F5Se2V (space group P-1) / r2SCAN+U+rVV10 / net spin moment: 0.00 μB/atom
FeRh14V (space group P4/mmm) / r2SCAN / net spin moment: 0.00 μB/atom
AgAl2CoIr2Ti2 (space group P-4m2) / r2SCAN / net spin moment: 0.00 μB/atom
Al12FeHf3 (space group P4/mmm) / r2SCAN / net spin moment: 0.00 μB/atom
Fe2O9S2 (space group C2/m) / r2SCAN+U / net spin moment: 0.00 μB/atom
InY2 (space group Cmcm) / r2SCAN / net spin moment: 0.00 μB/atom
Ga2Sr3Zn4 (space group C2/m) / r2SCAN / net spin moment: 0.07 μB/atom
Mg3NiY10 (space group P63/mmc) / r2SCAN / net spin moment: 0.00 μB/atom
AgF6Ra (space group R-3m) / r2SCAN / net spin moment: 0.12 μB/atom
NaPaTe2 (space group R-3m) / r2SCAN+rVV10 / net spin moment: 0.00 μB/atom
FeNiRh2 (space group I-4m2) / r2SCAN / net spin moment: 1.32 μB/atom
Ca3N3W (space group Cmcm) / r2SCAN / net spin moment: 0.07 μB/atom
Y3NiGa2 (space group Pnma) / r2SCAN / net spin moment: 0.06 μB/atom
O12Pu3Rb2V (space group C2/m) / r2SCAN+U / net spin moment: 0.39 μB/atom
LaO6RhSb (space group P312) / r2SCAN / net spin moment: 0.11 μB/atom
LiNPaSe (space group R-3m) / r2SCAN / net spin moment: 0.00 μB/atom